Calculated properties

With r²SCAN, we obtain for SrGaSn (P6$_3$/mmc, No. 194) a density of 5.38 g/cm3, an E$_{hull}$ (compound itself excluded from the hull) of -15 meV per atom, an E$_{coh}$ of 3.27 eV per atom and a DOS at the Fermi level of 0.17 per eV per atom.
With r2SCAN with independent particles and HSE06's gap, we obtain for Ag$_2$CdSiTe$_4$ (I$\bar{4}$2m, No. 121) a polarization anisotropy of the absorption onset of 0.25 eV, a high-frequency dielectric constant ε$_∞$ in the independent-particle approximation of 8.57, a photovoltaic efficiency limit for an absorber thickness of 500 nm of 29.7 % and an α(589 nm) of 9.56 per μm.
Calculations on Sr$_2$CdP$_2$ (130) (Cmc2$_1$, No. 36) with r²SCAN yield a VBM depth below vacuum of 3.41 eV.
Calculations on CuAu-ordered In$_{0.5}$Al$_{0.5}$As with r2SCAN+rVV10 yield a magnetization M of 0.00 μB per atom.